Simulation summary

Cd3PAs (space group Pmm2), on the lattice of Cd3PSb
functional: DFT-PBEsol
mean NN distance: 2.739 Å
average of the 6 shortest interatomic distances from the As site: 2.815 Å

Ge1 Si2 (space group Cm, #8), (001) biaxial strain, ε_∥ = +1.5%, ε_⊥ = 0
functional: DFT-PBEsol
mean NN distance: 2.394 Å
smallest first-neighbour distance of germanium: 2.413 Å
first-shell Ge bond distance (max.): 2.468 Å

Al1 La2 O6 Sc1 (space group I4/m, #87), (100) biaxial strain, ε_∥ = +1.5%, ε_⊥ = 0
functional: DFT-PBEsol
mean NN distance: 2.052 Å
smallest first-neighbour distance of scandium: 2.070 Å
first-shell Sc bond distance (max.): 2.093 Å

Ga1 N2 W1 (space group P6_3/mmc, #194), lattice parameters set to FeWN2 values
functional: DFT-PBEsol
mean NN distance: 2.103 Å
average of the 6 shortest interatomic distances from the Ga site: 2.094 Å

Co2 Hg9 K1 (space group P6/mmm, #191), uniaxially strained by +2% along [1-100], zero transverse strain
functional: DFT-PBE
mean NN distance: 2.888 Å
smallest first-neighbour distance of cobalt: 2.649 Å
first-shell Co bond distance (max.): 2.960 Å

Au (space group Fm-3m), +4.5% biaxial strain in the (001) plane, other dimensions held
functional: DFT-PBE
mean NN distance: 3.005 Å
smallest first-neighbour distance of gold: 3.005 Å
first-shell Au bond distance (max.): 3.071 Å

Mo1 S4 Ta1, 2D sheet, -1.6% equibiaxial in-plane strain
functional: DFT-PBEsol
mean NN distance: 2.406 Å
thickness excluding van der Waals radii: 3.149 Å
smallest first-neighbour distance of sulfur: 2.401 Å
first-shell S bond distance (max.): 2.438 Å

WMo3Se8 (space group Pmm2), +1.2% shear strain between [100] and [010]
functional: PBE+D3(BJ)
mean NN distance: 2.526 Å
smallest first-neighbour distance of tungsten: 2.527 Å
first-shell W bond distance (max.): 2.533 Å

Ge3 Ni4 Si1 (space group Pm, #6), lattice parameters set to Pt4SiGe3 values
functional: DFT-PBEsol
mean NN distance: 2.421 Å
average of the 10 shortest interatomic distances from the Ni site: 2.721 Å

Co3 Ir1 Ru2 Ta2 (space group C2/m, #12), (001) biaxial strain, ε_∥ = +1.5%, ε_⊥ = 0
functional: DFT-PBEsol
mean NN distance: 2.663 Å
smallest first-neighbour distance of ruthenium: 2.663 Å
first-shell Ru bond distance (max.): 2.703 Å

theta-Al2Cu (space group I4/mcm), +3% biaxial strain in the (001) plane, other dimensions held
functional: DFT-PBEsol
mean NN distance: 2.557 Å
smallest first-neighbour distance of aluminum: 2.624 Å
first-shell Al bond distance (max.): 3.293 Å

HfZr (space group P-6m2), +2% biaxial strain in the (0001) plane, other dimensions held
functional: DFT-PBEsol
mean NN distance: 3.145 Å
smallest first-neighbour distance of zirconium: 3.145 Å
first-shell Zr bond distance (max.): 3.232 Å

C5 Hf3 Zr2 (space group R-3m, #166), +5.4% [0001]/[1-100] shear strain
functional: DFT-PBEsol
mean NN distance: 2.255 Å
smallest first-neighbour distance of hafnium: 2.249 Å
first-shell Hf bond distance (max.): 2.339 Å

F3 Fe1 Na1 (space group Cmcm, #63), (010) biaxial strain, ε_∥ = +1.5%, ε_⊥ = 0
functional: DFT-PBE
mean NN distance: 2.155 Å
smallest first-neighbour distance of sodium: 2.349 Å
first-shell Na bond distance (max.): 2.635 Å

Ga1 In1 Sb2 (space group P3m1, #156), (10-10) biaxial strain, ε_∥ = -3.6%, ε_⊥ = 0
functional: DFT-PBEsol
mean NN distance: 2.630 Å
smallest first-neighbour distance of antimony: 2.587 Å
first-shell Sb bond distance (max.): 2.742 Å

FeCoPd (space group P3m1), +2% uniaxial strain along [0001], other dimensions held
functional: DFT-PBEsol
mean NN distance: 2.512 Å
smallest first-neighbour distance of iron: 2.452 Å
first-shell Fe bond distance (max.): 2.655 Å